First-principles data

With RPBE on rescaled r2SCAN geometries, we obtain for a free-standing (111) slab, 0.74 nm thick, of cubic NiAl [#221] (conduction along [10-1] at 300 K, 9 layers of atoms, each face ending in aluminum) (remark: not checked against measurements) a G<sub>ball</sub>/W (ΔE<sub>F</sub> = -0.2 eV) of 9.20 G₀/nm, a G<sub>ball</sub>/W (ΔE<sub>F</sub> = -0.1 eV) of 9.14 G₀/nm, a G<sub>ball</sub>/W (ΔE<sub>F</sub> = +0.1 eV) of 9.60 G₀/nm and a G<sub>ball</sub>/W (ΔE<sub>F</sub> = +0.2 eV) of 8.83 G₀/nm. Calculations on an isolated pair of neutral Ga and Rb atoms (lowest electronic state found, spin-unrestricted) with scalar-relativistic r2SCAN yield a N<sub>α</sub> − N<sub>β</sub> at R = 2 Å of 2, a N<sub>α</sub> − N<sub>β</sub> at R = 2.2 Å of 2, a N<sub>α</sub> − N<sub>β</sub> at R = 2.4 Å of 2, a N<sub>α</sub> − N<sub>β</sub> at R = 2.6 Å of 2 and a N<sub>α</sub> − N<sub>β</sub> at R = 2.8 Å of 2.